Ta-Co compound TaCo (space group P4/mmm) | LAK (remark: not the ground state) | density of states within about 0.2 eV of the Fermi level: 0.214 states/eV per atom | mean Fermi velocity: 4.412 10⁵ m/s | spin polarisation near the Fermi level: 46.66 % | largest spin moment on one atom: 1.790 μB
Hf-Ir-Au compound HfIrAu (space group Cmcm) | HISS | density of states within about 0.2 eV of the Fermi level: 0.418 states/eV per atom
Ti<sub>2</sub>TaV<sub>3</sub>C<sub>4</sub> (titanium tantalum vanadium carbide) (space group P-3m1), pressurized to 16 GPa | mBEEF | density of states within about 0.2 eV of the Fermi level: 0.429 states/eV per atom | spin polarisation near the Fermi level: 15.58 % | largest spin moment on one atom: 0.996 μB
Pt2Cu3Ga2 (space group R3m), on the lattice of Pt2Cu3Al2 | r²SCAN | density of states within about 0.2 eV of the Fermi level: 0.374 states/eV per atom
In-Ga-Bi compound InGaBi<sub>2</sub> (space group Pmm2), lattice parameters set to InGaSb<sub>2</sub> values | HSE | density of states within about 0.2 eV of the Fermi level: 0.306 states/eV per atom | mean Fermi velocity: 14.44 10⁵ m/s
TiSnTaS<sub>6</sub> (titanium tin tantalum sulfide) (space group P3m1), uniaxial [11-20] strain of +1%, laterally clamped | N12 | density of states within about 0.2 eV of the Fermi level: 0.333 states/eV per atom
LaCoO<sub>3</sub> (lanthanum cobalt oxide) (space group Imma) | SOGGA | density of states within about 0.2 eV of the Fermi level: 0.743 states/eV per atom | spin polarisation near the Fermi level: -65.38 % | largest spin moment on one atom: 1.023 μB
SmOCl (space group R-3m) | GGA-PBEsol | density of states within about 0.2 eV of the Fermi level: 2.317 states/eV per atom | spin polarisation near the Fermi level: 100 % | largest spin moment on one atom: 5.017 μB
Ir-Ag compound IrAg<sub>7</sub> (space group Fm-3m) | GGA-PBEsol | density of states within about 0.2 eV of the Fermi level: 0.419 states/eV per atom
MoMnTe<sub>4</sub> (molybdenum manganese telluride) (space group P-3m1) | r2SCAN+rVV10 | density of states within about 0.2 eV of the Fermi level: 0.424 states/eV per atom | spin polarisation near the Fermi level: 54.54 % | largest spin moment on one atom: 3.551 μB
LiYbAg2Sb2 (space group P-3m1), +1.5% biaxial strain in the (0001) plane | GGA-PBEsol (remark: doubtful: the average over energy may be far from the value at the Fermi level itself, and can even change the other way) | density of states within about 0.2 eV of the Fermi level: 1.046 states/eV per atom
Pt-Ag compound PtAg<sub>3</sub> (space group Pm-3m), under +2.4% shear between [001] and [110] | DFT-LDA | density of states within about 0.2 eV of the Fermi level: 0.287 states/eV per atom | mean Fermi velocity: 8.434 10⁵ m/s